DFT (PBEsol) predicts that a Sc3Te4(001) slab (C2/m, No. 12) (6.3 Å thick) has a work function of 4.85 eV.
DFT (PBEsol) gives Zn incorporated on the Cu sublattice (site 3 of 3) in Co3Cu (P3m1, No. 156) (11.1% Zn substitution) an average DOS within approximately ±0.4 eV of the Fermi level of 0.912 states/eV per atom, a spin polarization around the Fermi energy of -55.29 %, a total magnetization of the cell of 42.65 Bohr magnetons and a max. atomic spin moment ms of 1.620 Bohr magnetons.
DFT (r2SCAN) predicts that a neutral Si-site vacancy (site 1 of 3) in Ca2TaPt3Si4 (P-4m2, No. 115) (40 atoms per supercell, pure elements as reference) has a formation energy E_f of 1.18 eV.
r2SCAN+SOC predicts that a neutral Ge-on-Ag antisite (site 1 of 2) in Ag2GaGeTe4 (I-4) (32-atom cell) has an average DOS within approximately ±0.4 eV of the Fermi level of 0.320 states/eV per atom.